crystal, space group, case, method, remark, result
Nb3Ru4Sn, R-3m, -, PET-MAD-S 1.6 (machine-learned potential), doubtful: the cell is unstable against strain in DFT, shear modulus (Hill average) 26.85 GPa; Young's modulus (Hill average) 76.78 GPa; elastic constant C11 242.6 GPa; elastic constant C12 151.6 GPa; elastic constant C13 144.8 GPa; elastic constant C33 279.8 GPa
Zn2Sc3AlO8, R-3m, -, GGA-PBEsol, -, formation energy -2.9 eV per atom
Nb2Co4AlGa, P4/mmm, ordered P4/mmm structure with 100% unlike-atom pairs, OFR2, -, density of states within about 0.4 eV of the Fermi level 0.289 states/eV per atom; spin polarisation near the Fermi level 86.32 %; largest spin moment on one atom 1.057 μB
MgCuSb2, P4/nmm, -, PET-OMat-S (machine-learned potential), without LO-TO splitting, highest zone-center phonon frequency 186 cm⁻¹
Y6Au4AlGa, Cmmm, -, r²SCAN, -, density of states within about 0.4 eV of the Fermi level 0.527 states/eV per atom; energy relative to the I4/mmm order -2.405 meV/atom
LiSnH, P2_1/m, -, PET-OMat-S (machine-learned potential), -, bulk modulus 20 GPa
Y8Au, P-62m, -, PBEsol+SOC, -, density of states within about 0.2 eV of the Fermi level 1.152 states/eV per atom
Cu3AgPb2Te6, P1, "ε_[001] = +3%, uniaxial", r2SCAN+SOC, -, density of states within about 0.4 eV of the Fermi level 0.489 states/eV per atom